Calculations on TiO2 in the rutile structure with Ti partially replaced by Y and Sb (1 and 1, respectively, in 16 formula units) (lowest arrangement found, stress-free, space group Cm) with DFT (PBEsol) (remark: not checked against measurements; the rutile cell can't hold a distortion that may lower it) yield a min. optical phonon freq. at Γ (48 atoms/cell, no NAC) of 37 cm-1 and a highest optic-mode wavenumber at the Brillouin-zone centre (cell of 48 atoms, LO–TO splitting omitted) of 800 cm-1.